[r2SCAN meta-GGA] Hf4NiCuP2 (Pm, #6): reflectance (450 nm) = 41 %, reflectance (550 nm) = 40 %, reflectance (633 nm) = 43 %, reflectance (650 nm) = 44 %
[r2SCAN meta-GGA] zinc fluorotitanate (Fm-3m, #225): energy above hull = 8 meV/atom, cohesive energy = 4.70 eV/atom, density = 3.24 g/cm³